At the DFT-r2SCAN level, CsLuW$_2$O$_8$ (P$\bar{3}$m1) shows a shear modulus of 17 GPa and an elastic modulus (E) of 41 GPa. At the DFT-r2SCAN level, Si$_2$P$_3$H (Cc) shows a magnetic moment of 0.0 Bohr magnetons per atom. According to DFT-r2SCAN, Cs$_2$TaF$_7$ (P1) has a density ρ of 4.96 g/cm^3, an energy above the convex hull of competing phases of 36 meV atom⁻¹ and an atomisation energy per atom of 4.99 eV atom⁻¹. According to DFT-r2SCAN, Ba$_8$Hf$_3$Ta$_4$O$_{24}$ (I4/mmm) has a mean atomic volume of 15 Å^3/atom. At the DFT-r2SCAN level, Ba$_2$Mg$_2$Zn$_2$B$_3$As$_4$N$_3$ (P$\bar{1}$) shows a mean atomic volume of 20 Å^3/atom. At the DFT-r2SCAN level, TiNi$_{15}$Cu$_{14}$H$_{16}$ (P1) shows a magnetic moment of 0.0 Bohr magnetons per atom. According to DFT-HSE06, Na$_2$CdSiSe$_4$ (Pc) has a calculated smallest direct band-gap energy E$_g$,dir of 3.20 eV and a bandgap calculated with spin–orbit coupling (SOC) of 2.94 eV. According to DFT-r2SCAN, a HfTiN$_2$(10$\bar{1}$2) slab (P6$_3$/mmc) has a work function of 3.6 eV. According to DFT-r2SCAN, a TlBa$_2$TaO$_6$(10$\bar{1}$4) slab (R$\bar{3}$) has a surface energy per unit area of 1.1 J m⁻². At the DD-RSH-CAM level, Cs$_2$SnF$_4$ (Pmmn) shows a calculated electronic band gap from the dielectric-dependent range-separated hybrid DD-RSH-CAM of 7.10 eV. At the a search for hops corrected in HSE06 (with a learned potential, which alone relaxed some or all structures) level, Pb$_2$MgCl$_6$ (P$\bar{3}$) (ion: Mg, by: vacancy, directions: 1) shows a V_Mg hopping barrier E$_{mig}$ for the easiest percolating pathway at the HSE06 level of 0.76 eV. According to DFT-r2SCAN, CaCdAlSiAs (P3m1) has a donor level depth E$_C$ − E$_D$ (hydrogenic model) of 13.4 meV, an orbit radius of a donor electron in the hydrogenic model of 23.6 angstrom and a static permittivity ε$_s$ in the screened Coulomb potential of a point charge of 21.1. According to DFT-r2SCAN, Zr2GeSeS4 (R3m) has an E$_{form}$ of -1.4 eV atom⁻¹. According to DFT-HSE06, SrFeO$_4$ (I4$_1$/amd) has a magnetic moment of 0.0 Bohr magnetons per atom. At the DFT-r2SCAN level, ZrTaSi$_3$S (Cmcm) shows a mean atomic volume of 16 Å^3/atom. According to DFT-r2SCAN, a K$_3$La$_2$Cd$_4$As$_3$Se$_4$(0001) slab (P$\bar{3}$m1) has a surface energy per unit area of 0.4 J m⁻². According to DFT-r2SCAN, the (30-31) surface of GdHS (P-6m2) has a surface energy per unit area of 1.1 J m⁻². At the r2SCAN+U level, Li$_3$VO$_4$ (Pnma) shows a density ρ of 2.63 g/cm^3 and an energy above the convex hull of competing phases of 5 meV atom⁻¹. According to DFT-r2SCAN, trirutile FeTa$_2$O$_6$ has an E$_{form}$ of -2.7 eV atom⁻¹. At the DFT-r2SCAN level, a Li$_2$NbO$_3$(103) slab (Immm) shows a surface energy per unit area of 0.9 J m⁻². At the DFT-r2SCAN level, Ra$_3$(AsO$_4$)$_2$ (R$\bar{3}$m) shows a shear modulus of 32 GPa and an elastic modulus (E) of 84 GPa. At the DFT-HSE06 level, LiAl5Sb5I (R3m) shows a calculated band gap E$_g$ of 1.4 eV. At the DFT-HSE06 level, MgZn$_5$Ti$_{12}$O$_{30}$ (P1) shows a calculated band gap E$_g$ of 4.3 eV. Measurements on Zn2TiO4 (Fd-3m) find a formation enthalpy of -393.1 kcal/mol (298 K). According to r2SCAN+rVV10, Zn$_2$TiO$_4$ (I$\bar{4}$2d) has an E$_{form}$ of -2.4 eV atom⁻¹. According to DFT-r2SCAN, dilute-limit O incorporation in Sc$_4$SiN$_3$ (P6$_3$/mmc) has an enthalpy of solution of O substituting for N of -6.21 eV, a solution energy of O on the N site at saturation of 0.39 eV and an O_N defect relaxation volume ΔV$_{rel}$ of -1.8 Å^3. At the DFT-r2SCAN level, LaDyO3 (Pnma) shows a mean atomic volume of 15 Å^3/atom. At the TASK level, ThTaN$_3$ (R3c) shows a TASK-calculated energy separation between the lowest direct gap and the fundamental gap of 0.16 eV. At the r2SCAN+U+rVV10 level, CoHPO3·H2O (Ama2) shows a shear modulus of 11 GPa and an elastic modulus (E) of 29 GPa. At the r2SCAN+rVV10 level, Na4RhH5 (I4/m) shows a magnetic moment of 0.0 Bohr magnetons per atom. According to DFT-r2SCAN, perovskite CdVO$_3$ (Pnma) (remark: the magnetic order is undecided) has a maximum local magnetic moment of 0.84 Bohr magnetons, a magnetisation μ$_{0M}$ of 0.22 T, a spin polarization ratio at the Fermi energy (absolute value) of 100 % and an energy gain of the FM state over the most stable alternative spin configuration of 2 meV per magnetic atom. According to DFT-r2SCAN, La$_2$Zn$_2$O$_5$ (Pnma) has a shear modulus of 43 GPa and an elastic modulus (E) of 116 GPa. According to DFT-r2SCAN, Ti2MoCo6Ni3 (R3m) has a shear modulus of 108 GPa and an elastic modulus (E) of 279 GPa.